Calculated properties

RPBE on rescaled r2SCAN geometries gives a free-standing (111) slab, 1.24 nm thick, of cubic NiSi₂ [Fm-3m, cubic] (12-atomic-layer slab, Si-terminated on both sides, unrelaxed spacing of 0.78 Å to the subsurface Ni layer, ordered O adlayer of 8 atoms/nm² on the top surface) a density of states at the Fermi energy per conductor atom of 0.316 states/(eV atom).